Relaxed structures from a DFT study of the etch step (*Si)2(*SiF)SiF + Cl2(g) → (*Si)2SiClF + *SiClF (Cl2 breaking the Si-Si dimer bond) on Si(100)-(2×1), with one F on each dimer atom

They can include metastable forms, forms that only their symmetry keeps from distorting, and reference structures, such as a clean host or a free molecule. Many lattices were held, and may come from another functional. Learned potentials proposed many of the starting structures, and made any amorphous part.

A slab (2 Cl, 8 F, 16 H and 56 Si atoms), relaxed in r2SCAN+rVV10 with the first 32 atoms held:
82
Lattice="10.8715 0 0 0 10.8715 0 0 0 25" pbc="T T F"
H 0.806 0.806 6.004
H 6.24 0.804 6
H 1.912 1.912 6.004
H 7.35 1.914 6
H 3.523 3.523 6.004
H 8.957 3.522 6
H 4.63 4.63 6.004
H 10.068 4.632 6
H 0.804 6.24 6
H 6.241 6.241 6.004
H 1.914 7.35 6
H 7.348 7.348 6.004
H 3.522 8.957 6
H 8.959 8.959 6.004
H 4.632 10.068 6
H 10.066 10.066 6.004
Si 0 0 6.927
Si 5.436 0 6.927
Si 2.718 2.718 6.927
Si 8.154 2.718 6.927
Si 0 5.436 6.927
Si 5.436 5.436 6.927
Si 2.718 8.154 6.927
Si 8.154 8.154 6.927
Si 4.077 1.359 8.286
Si 9.513 1.359 8.286
Si 1.359 4.077 8.286
Si 6.795 4.077 8.286
Si 4.077 6.795 8.286
Si 9.513 6.795 8.286
Si 1.359 9.513 8.286
Si 6.795 9.513 8.286
Si 8.132 0.02 9.641
Si 5.454 2.698 9.641
Si 10.854 2.737 9.643
Si 8.176 5.416 9.641
Si 2.698 5.454 9.642
Si 0.02 8.133 9.641
Si 5.415 8.176 9.641
Si 2.737 10.853 9.643
Si 1.362 1.362 10.932
Si 4.074 4.074 10.93
Si 6.797 6.798 10.923
Si 9.511 9.511 10.924
Si 6.792 1.359 11.067
Si 9.515 4.077 11.068
Si 1.359 6.793 11.067
Si 4.075 9.514 11.069
Si 10.869 -0.001 12.248
Si 5.437 5.439 12.244
Si 2.719 2.718 12.268
Si 8.154 8.154 12.252
Si 5.432 0.004 12.464
Si 8.15 2.72 12.455
Si 0.004 5.434 12.463
Si 2.718 8.15 12.459
Si 9.565 1.301 13.716
Si 4.023 1.418 13.744
Si 1.419 4.023 13.74
Si 6.734 4.138 13.713
Si 4.137 6.733 13.718
Si 9.456 6.85 13.723
Si 6.85 9.457 13.722
Si 1.3 9.567 13.717
Si 2.204 0.501 14.924
Si 0.494 2.211 14.922
Si 4.947 3.225 14.942
Si 3.225 4.941 14.943
Si 7.649 5.938 14.922
Si 5.938 7.649 14.921
Si 10.367 8.658 14.924
Si 8.656 10.369 14.923
F 2.553 0.096 16.44
F 0.085 2.571 16.432
F 5.431 2.823 16.416
F 2.816 5.41 16.42
F 8.034 5.546 16.429
F 5.547 8.037 16.428
F 10.759 8.271 16.43
F 8.268 10.76 16.429
Cl 2.781 2.648 18.169
Cl 3.951 3.975 19.074

A slab (2 Cl, 8 F, 16 H and 56 Si atoms), relaxed in r2SCAN+rVV10 with the first 32 atoms held:
82
Lattice="10.8715 0 0 0 10.8715 0 0 0 25" pbc="T T F"
H 0.806 0.806 6.004
H 6.24 0.804 6
H 1.912 1.912 6.004
H 7.35 1.914 6
H 3.523 3.523 6.004
H 8.957 3.522 6
H 4.63 4.63 6.004
H 10.068 4.632 6
H 0.804 6.24 6
H 6.241 6.241 6.004
H 1.914 7.35 6
H 7.348 7.348 6.004
H 3.522 8.957 6
H 8.959 8.959 6.004
H 4.632 10.068 6
H 10.066 10.066 6.004
Si 0 0 6.927
Si 5.436 0 6.927
Si 2.718 2.718 6.927
Si 8.154 2.718 6.927
Si 0 5.436 6.927
Si 5.436 5.436 6.927
Si 2.718 8.154 6.927
Si 8.154 8.154 6.927
Si 4.077 1.359 8.286
Si 9.513 1.359 8.286
Si 1.359 4.077 8.286
Si 6.795 4.077 8.286
Si 4.077 6.795 8.286
Si 9.513 6.795 8.286
Si 1.359 9.513 8.286
Si 6.795 9.513 8.286
Si 8.133 0.02 9.647
Si 5.459 2.694 9.644
Si 10.866 2.732 9.639
Si 8.16 5.42 9.637
Si 2.695 5.459 9.644
Si 0.019 8.134 9.644
Si 5.422 8.158 9.639
Si 2.733 10.866 9.636
Si 4.077 4.076 10.925
Si 9.512 9.511 10.933
Si 1.382 1.379 10.954
Si 9.511 4.077 11.029
Si 6.777 6.771 10.954
Si 4.079 9.517 11.026
Si 6.795 1.361 11.078
Si 1.359 6.797 11.074
Si 0.013 0.009 12.248
Si 2.751 2.749 12.299
Si 5.405 5.402 12.298
Si 8.146 8.139 12.251
Si 8.18 2.735 12.44
Si 10.844 5.424 12.434
Si 2.73 8.187 12.428
Si 5.423 10.846 12.439
Si 9.575 1.298 13.711
Si 4.007 1.375 13.734
Si 1.373 4.012 13.721
Si 6.775 4.147 13.738
Si 4.143 6.789 13.713
Si 9.457 6.853 13.721
Si 6.858 9.453 13.711
Si 1.298 9.57 13.716
Si 2.197 0.486 14.949
Si 0.486 2.203 14.945
Si 5.95 7.671 14.944
Si 10.36 8.667 14.91
Si 8.674 10.355 14.901
Si 5.65 2.499 14.993
Si 2.537 5.626 14.968
Si 7.665 5.958 14.951
F 6.796 1.359 15.061
F 1.403 6.748 15.22
F 0.094 2.609 16.446
F 5.542 8.063 16.444
F 8.374 10.655 16.447
F 2.599 0.094 16.451
F 8.051 5.559 16.455
F 10.65 8.383 16.46
Cl 3.087 5.113 16.85
Cl 5.316 2.817 16.969

A slab (2 Cl, 8 F, 16 H and 56 Si atoms), relaxed in r2SCAN+rVV10 with the first 32 atoms held:
82
Lattice="10.8715 0 0 0 10.8715 0 0 0 25" pbc="T T F"
H 0.806 0.806 6.004
H 6.24 0.804 6
H 1.912 1.912 6.004
H 7.35 1.914 6
H 3.523 3.523 6.004
H 8.957 3.522 6
H 4.63 4.63 6.004
H 10.068 4.632 6
H 0.804 6.24 6
H 6.241 6.241 6.004
H 1.914 7.35 6
H 7.348 7.348 6.004
H 3.522 8.957 6
H 8.959 8.959 6.004
H 4.632 10.068 6
H 10.066 10.066 6.004
Si 0 0 6.927
Si 5.436 0 6.927
Si 2.718 2.718 6.927
Si 8.154 2.718 6.927
Si 0 5.436 6.927
Si 5.436 5.436 6.927
Si 2.718 8.154 6.927
Si 8.154 8.154 6.927
Si 4.077 1.359 8.286
Si 9.513 1.359 8.286
Si 1.359 4.077 8.286
Si 6.795 4.077 8.286
Si 4.077 6.795 8.286
Si 9.513 6.795 8.286
Si 1.359 9.513 8.286
Si 6.795 9.513 8.286
Si 8.132 0.021 9.641
Si 5.455 2.698 9.642
Si 10.852 2.739 9.642
Si 8.175 5.416 9.641
Si 2.698 5.454 9.642
Si 0.02 8.132 9.641
Si 5.416 8.175 9.641
Si 2.738 10.853 9.641
Si 1.36 1.362 10.928
Si 4.075 4.074 10.929
Si 6.796 6.795 10.925
Si 9.51 9.511 10.924
Si 6.794 1.36 11.069
Si 9.512 4.076 11.069
Si 1.359 6.792 11.067
Si 4.077 9.515 11.067
Si 5.438 5.435 12.247
Si 10.87 10.87 12.244
Si 2.718 2.718 12.262
Si 8.153 8.153 12.254
Si 5.433 0.004 12.463
Si 8.153 2.719 12.462
Si 0.002 5.432 12.462
Si 2.718 8.154 12.453
Si 9.572 1.299 13.718
Si 4.018 1.417 13.736
Si 1.417 4.02 13.737
Si 6.734 4.135 13.723
Si 4.137 6.739 13.712
Si 9.456 6.849 13.723
Si 6.85 9.457 13.725
Si 1.299 9.569 13.712
Si 2.218 0.485 14.934
Si 0.502 2.205 14.928
Si 4.931 3.227 14.936
Si 3.223 4.948 14.933
Si 7.649 5.939 14.925
Si 5.937 7.65 14.924
Si 10.371 8.656 14.921
Si 8.66 10.367 14.923
F 2.621 0.013 16.411
F 0.059 2.611 16.422
F 5.353 2.835 16.431
F 2.837 5.407 16.419
F 8.039 5.549 16.431
F 5.545 8.037 16.43
F 10.764 8.269 16.427
F 8.276 10.761 16.429
Cl 2.268 2.699 18.162
Cl 3.892 2.466 19.285

A slab (2 Cl, 8 F, 16 H and 56 Si atoms), relaxed in r2SCAN+rVV10 with the first 32 atoms held:
82
Lattice="10.8715 0 0 0 10.8715 0 0 0 25" pbc="T T F"
H 0.806 0.806 6.004
H 6.24 0.804 6
H 1.912 1.912 6.004
H 7.35 1.914 6
H 3.523 3.523 6.004
H 8.957 3.522 6
H 4.63 4.63 6.004
H 10.068 4.632 6
H 0.804 6.24 6
H 6.241 6.241 6.004
H 1.914 7.35 6
H 7.348 7.348 6.004
H 3.522 8.957 6
H 8.959 8.959 6.004
H 4.632 10.068 6
H 10.066 10.066 6.004
Si 0 0 6.927
Si 5.436 0 6.927
Si 2.718 2.718 6.927
Si 8.154 2.718 6.927
Si 0 5.436 6.927
Si 5.436 5.436 6.927
Si 2.718 8.154 6.927
Si 8.154 8.154 6.927
Si 4.077 1.359 8.286
Si 9.513 1.359 8.286
Si 1.359 4.077 8.286
Si 6.795 4.077 8.286
Si 4.077 6.795 8.286
Si 9.513 6.795 8.286
Si 1.359 9.513 8.286
Si 6.795 9.513 8.286
Si 8.133 0.02 9.641
Si 5.454 2.698 9.641
Si 10.853 2.738 9.642
Si 8.176 5.416 9.641
Si 2.698 5.454 9.641
Si 0.02 8.132 9.641
Si 5.416 8.175 9.641
Si 2.738 10.853 9.643
Si 1.361 1.362 10.931
Si 4.075 4.075 10.929
Si 6.797 6.797 10.923
Si 9.512 9.512 10.926
Si 6.794 1.359 11.067
Si 9.514 4.076 11.069
Si 1.359 6.793 11.067
Si 4.077 9.514 11.068
Si -0.001 -0.001 12.25
Si 5.438 5.438 12.244
Si 2.718 2.72 12.263
Si 8.154 8.153 12.254
Si 5.434 0.003 12.461
Si 8.151 2.719 12.457
Si 0.004 5.433 12.463
Si 2.719 8.15 12.456
Si 9.566 1.301 13.719
Si 4.023 1.418 13.735
Si 1.419 4.023 13.74
Si 6.734 4.137 13.715
Si 4.137 6.734 13.715
Si 9.457 6.85 13.724
Si 6.85 9.457 13.724
Si 1.302 9.566 13.717
Si 2.211 0.498 14.922
Si 0.5 2.208 14.924
Si 4.943 3.223 14.937
Si 3.226 4.943 14.942
Si 7.649 5.938 14.923
Si 5.938 7.649 14.922
Si 10.37 8.657 14.925
Si 8.658 10.368 14.925
F 2.574 0.092 16.432
F 0.096 2.564 16.436
F 5.416 2.809 16.411
F 2.821 5.42 16.418
F 8.035 5.544 16.429
F 5.547 8.035 16.429
F 10.763 8.269 16.43
F 8.27 10.759 16.431
Cl 2.687 2.747 18.184
Cl 3.977 3.966 19.079

A slab (2 Cl, 8 F, 16 H and 56 Si atoms), relaxed in r2SCAN+rVV10 with the first 32 atoms held:
82
Lattice="10.8715 0 0 0 10.8715 0 0 0 25" pbc="T T F"
H 0.806 0.806 6.004
H 6.24 0.804 6
H 1.912 1.912 6.004
H 7.35 1.914 6
H 3.523 3.523 6.004
H 8.957 3.522 6
H 4.63 4.63 6.004
H 10.068 4.632 6
H 0.804 6.24 6
H 6.241 6.241 6.004
H 1.914 7.35 6
H 7.348 7.348 6.004
H 3.522 8.957 6
H 8.959 8.959 6.004
H 4.632 10.068 6
H 10.066 10.066 6.004
Si 0 0 6.927
Si 5.436 0 6.927
Si 2.718 2.718 6.927
Si 8.154 2.718 6.927
Si 0 5.436 6.927
Si 5.436 5.436 6.927
Si 2.718 8.154 6.927
Si 8.154 8.154 6.927
Si 4.077 1.359 8.286
Si 9.513 1.359 8.286
Si 1.359 4.077 8.286
Si 6.795 4.077 8.286
Si 4.077 6.795 8.286
Si 9.513 6.795 8.286
Si 1.359 9.513 8.286
Si 6.795 9.513 8.286
Si 8.134 0.019 9.644
Si 5.459 2.695 9.644
Si 10.866 2.733 9.637
Si 8.159 5.422 9.638
Si 2.695 5.459 9.644
Si 0.02 8.134 9.646
Si 5.421 8.16 9.637
Si 2.733 10.866 9.639
Si 4.076 4.077 10.925
Si 9.511 9.512 10.933
Si 1.38 1.382 10.954
Si 9.515 4.078 11.027
Si 6.773 6.775 10.954
Si 4.078 9.512 11.029
Si 6.796 1.359 11.075
Si 1.36 6.795 11.077
Si 0.01 0.012 12.248
Si 2.749 2.751 12.3
Si 5.404 5.404 12.298
Si 8.141 8.144 12.251
Si 8.184 2.731 12.432
Si 10.845 5.422 12.437
Si 2.733 8.18 12.437
Si 5.424 10.844 12.435
Si 9.57 1.298 13.715
Si 4.01 1.372 13.724
Si 1.374 4.008 13.732
Si 6.784 4.143 13.721
Si 4.146 6.777 13.732
Si 9.454 6.856 13.714
Si 6.854 9.455 13.718
Si 1.298 9.573 13.711
Si 2.2 0.484 14.946
Si 0.485 2.197 14.949
Si 7.67 5.951 14.946
Si 5.955 7.666 14.95
Si 10.356 8.671 14.904
Si 8.669 10.358 14.909
Si 5.633 2.524 14.975
Si 2.509 5.642 14.988
F 1.37 6.784 15.104
F 6.765 1.388 15.173
F 2.604 0.09 16.447
F 8.062 5.545 16.447
F 0.094 2.6 16.451
F 5.552 8.055 16.452
F 10.655 8.376 16.451
F 8.38 10.65 16.458
Cl 5.169 2.999 16.89
Cl 2.887 5.258 16.943

A slab (2 Cl, 8 F, 16 H and 56 Si atoms), relaxed in r2SCAN+rVV10 with the first 32 atoms held:
82
Lattice="10.8715 0 0 0 10.8715 0 0 0 25" pbc="T T F"
H 0.806 0.806 6.004
H 6.24 0.804 6
H 1.912 1.912 6.004
H 7.35 1.914 6
H 3.523 3.523 6.004
H 8.958 3.522 6
H 4.63 4.63 6.004
H 10.068 4.632 6
H 0.804 6.24 6
H 6.241 6.241 6.004
H 7.348 7.348 6.004
H 1.914 7.35 6
H 3.522 8.958 6
H 8.959 8.959 6.004
H 4.632 10.068 6
H 10.066 10.066 6.004
Si 0 0 6.927
Si 5.436 0 6.927
Si 2.718 2.718 6.927
Si 8.154 2.718 6.927
Si 0 5.436 6.927
Si 5.436 5.436 6.927
Si 2.718 8.154 6.927
Si 8.154 8.154 6.927
Si 4.077 1.359 8.286
Si 9.513 1.359 8.286
Si 1.359 4.077 8.286
Si 6.795 4.077 8.286
Si 4.077 6.795 8.286
Si 9.513 6.795 8.286
Si 1.359 9.513 8.286
Si 6.795 9.513 8.286
Si 8.134 0.02 9.645
Si 5.459 2.695 9.644
Si 10.867 2.733 9.638
Si 8.159 5.422 9.638
Si 2.695 5.459 9.644
Si 0.02 8.134 9.645
Si 5.422 8.16 9.638
Si 2.733 10.866 9.638
Si 4.077 4.077 10.925
Si 9.512 9.512 10.933
Si 1.381 1.38 10.954
Si 9.514 4.078 11.028
Si 6.774 6.775 10.955
Si 4.078 9.513 11.029
Si 6.796 1.36 11.076
Si 1.36 6.796 11.076
Si 0.012 0.01 12.249
Si 2.751 2.75 12.299
Si 5.405 5.404 12.299
Si 8.143 8.142 12.252
Si 8.184 2.732 12.435
Si 10.845 5.423 12.435
Si 2.733 8.181 12.436
Si 5.424 10.845 12.436
Si 9.572 1.298 13.713
Si 4.01 1.374 13.728
Si 1.373 4.008 13.727
Si 6.783 4.146 13.726
Si 4.146 6.779 13.73
Si 9.456 6.856 13.716
Si 6.856 9.455 13.716
Si 1.3 9.571 13.714
Si 2.201 0.484 14.947
Si 0.485 2.198 14.947
Si 7.67 5.954 14.949
Si 5.955 7.669 14.949
Si 10.357 8.67 14.907
Si 8.67 10.357 14.907
Si 5.639 2.519 14.981
Si 2.515 5.635 14.982
F 6.774 1.379 15.14
F 1.38 6.775 15.136
F 2.604 0.093 16.45
F 0.093 2.602 16.449
F 8.06 5.55 16.451
F 5.551 8.06 16.451
F 10.652 8.377 16.454
F 8.378 10.653 16.455
Cl 5.218 2.953 16.916
Cl 2.929 5.206 16.92

A slab (2 Cl, 8 F, 16 H and 56 Si atoms), relaxed in r2SCAN+rVV10 with the first 32 atoms held:
82
Lattice="10.8715 0 0 0 10.8715 0 0 0 27.5" pbc="T T F"
H 0.806 0.806 6.004
H 6.24 0.804 6
H 1.912 1.912 6.004
H 7.35 1.914 6
H 3.523 3.523 6.004
H 8.957 3.522 6
H 4.63 4.63 6.004
H 10.068 4.632 6
H 0.804 6.24 6
H 6.241 6.241 6.004
H 1.914 7.35 6
H 7.348 7.348 6.004
H 3.522 8.957 6
H 8.959 8.959 6.004
H 4.632 10.068 6
H 10.066 10.066 6.004
Si 0 0 6.927
Si 5.436 0 6.927
Si 2.718 2.718 6.927
Si 8.154 2.718 6.927
Si 0 5.436 6.927
Si 5.436 5.436 6.927
Si 2.718 8.154 6.927
Si 8.154 8.154 6.927
Si 4.077 1.359 8.286
Si 9.513 1.359 8.286
Si 1.359 4.077 8.286
Si 6.795 4.077 8.286
Si 4.077 6.795 8.286
Si 9.513 6.795 8.286
Si 1.359 9.513 8.286
Si 6.795 9.513 8.286
Si 8.133 0.019 9.641
Si 5.455 2.697 9.64
Si 10.853 2.738 9.642
Si 8.177 5.415 9.64
Si 2.697 5.455 9.64
Si 0.019 8.132 9.641
Si 5.416 8.176 9.64
Si 2.738 10.853 9.642
Si 1.361 1.36 10.929
Si 4.075 4.074 10.926
Si 6.799 6.797 10.92
Si 9.511 9.511 10.925
Si 6.794 1.358 11.065
Si 9.516 4.077 11.067
Si 1.358 6.793 11.066
Si 4.078 9.514 11.066
Si 5.44 5.437 12.238
Si 10.87 10.87 12.248
Si 2.718 2.719 12.26
Si 8.154 8.152 12.254
Si 5.435 0.002 12.46
Si 8.153 2.718 12.453
Si 0.003 5.433 12.463
Si 2.719 8.151 12.453
Si 9.566 1.3 13.717
Si 4.022 1.416 13.73
Si 1.419 4.021 13.736
Si 6.736 4.137 13.708
Si 4.138 6.734 13.708
Si 9.457 6.848 13.725
Si 6.85 9.456 13.723
Si 1.301 9.564 13.715
Si 2.21 0.496 14.919
Si 0.5 2.207 14.921
Si 4.945 3.221 14.929
Si 3.227 4.943 14.933
Si 7.646 5.935 14.921
Si 5.936 7.648 14.919
Si 10.369 8.657 14.924
Si 8.657 10.368 14.923
F 2.572 0.091 16.43
F 0.099 2.566 16.434
F 5.419 2.803 16.401
F 2.822 5.417 16.408
F 8.027 5.54 16.428
F 5.539 8.03 16.425
F 10.76 8.273 16.431
F 8.27 10.758 16.43
Cl 2.71 2.716 18.192
Cl 3.999 3.943 19.075

A slab (2 Cl, 8 F, 16 H and 56 Si atoms), relaxed in r2SCAN+rVV10 with the first 32 atoms held:
82
Lattice="10.8715 0 0 0 10.8715 0 0 0 27.5" pbc="T T F"
H 0.806 0.806 6.004
H 6.24 0.804 6
H 1.912 1.912 6.004
H 7.35 1.914 6
H 3.523 3.523 6.004
H 8.957 3.522 6
H 4.63 4.63 6.004
H 10.068 4.632 6
H 0.804 6.24 6
H 6.241 6.241 6.004
H 1.914 7.35 6
H 7.348 7.348 6.004
H 3.522 8.957 6
H 8.959 8.959 6.004
H 4.632 10.068 6
H 10.066 10.066 6.004
Si 0 0 6.927
Si 5.436 0 6.927
Si 2.718 2.718 6.927
Si 8.154 2.718 6.927
Si 0 5.436 6.927
Si 5.436 5.436 6.927
Si 2.718 8.154 6.927
Si 8.154 8.154 6.927
Si 4.077 1.359 8.286
Si 9.513 1.359 8.286
Si 1.359 4.077 8.286
Si 6.795 4.077 8.286
Si 4.077 6.795 8.286
Si 9.513 6.795 8.286
Si 1.359 9.513 8.286
Si 6.795 9.513 8.286
Si 8.134 0.019 9.644
Si 5.458 2.695 9.644
Si 10.866 2.733 9.636
Si 8.159 5.422 9.638
Si 2.695 5.459 9.644
Si 0.02 8.133 9.646
Si 5.421 8.16 9.637
Si 2.732 10.866 9.639
Si 4.076 4.077 10.925
Si 9.511 9.512 10.931
Si 1.379 1.382 10.953
Si 9.515 4.077 11.026
Si 6.771 6.775 10.953
Si 4.077 9.51 11.028
Si 6.795 1.359 11.073
Si 1.36 6.795 11.076
Si 0.008 0.013 12.245
Si 8.139 8.144 12.248
Si 2.748 2.751 12.298
Si 5.403 5.405 12.298
Si 8.183 2.731 12.43
Si 10.844 5.422 12.435
Si 2.732 8.18 12.437
Si 5.422 10.843 12.432
Si 9.568 1.298 13.712
Si 4.009 1.372 13.721
Si 1.373 4.007 13.731
Si 6.785 4.144 13.717
Si 4.146 6.778 13.734
Si 9.452 6.857 13.71
Si 6.853 9.456 13.716
Si 1.295 9.574 13.708
Si 2.199 0.484 14.943
Si 0.482 2.197 14.947
Si 7.67 5.951 14.944
Si 5.956 7.667 14.95
Si 10.352 8.673 14.9
Si 8.665 10.36 14.908
Si 5.627 2.53 14.969
Si 2.503 5.647 14.986
F 1.363 6.791 15.075
F 6.755 1.396 15.189
F 2.602 0.09 16.445
F 0.09 2.598 16.449
F 8.062 5.544 16.445
F 10.653 8.374 16.446
F 5.556 8.057 16.453
F 8.377 10.651 16.457
Cl 5.136 3.035 16.871
Cl 2.854 5.286 16.951
